{"formula": "O dangling bond (backed by one Al) near the interface of amorphous Al₂O₃ on monolayer MoS₂", "case": "depth in a-Al₂O₃ = 0.3 Å, relative to interface 2", "xc": "HISS", "remark": "one site in one model; a metastable level in HSE06; a nearby site is lower; a lower state of another sort isn't counted; includes a wider rearrangement of the stack; the carrier is trapped on other atoms nearby; not converged with the cell's size; the same calculation in HSE06 missed its lab check", "transition level above valence band of monolayer MoS2 (0/-1) [eV]": 1.52}
{"formula": "O vacancy near the interface of amorphous HfO₂ on one-layer MoS₂", "case": "2-coordinated site (all Hf) in amorphous HfO₂, 1.1 Å away from interface 1", "xc": "r2SCAN+rVV10", "remark": "one site in one model; one charge is only metastable; the defect moves or rebonds away from this site; not converged with the cell's size; a lower structure may be missing; the same calculation in HSE06 missed its lab check", "transition level above valence band of monolayer MoS2 (+2/0) [eV]": 2.67}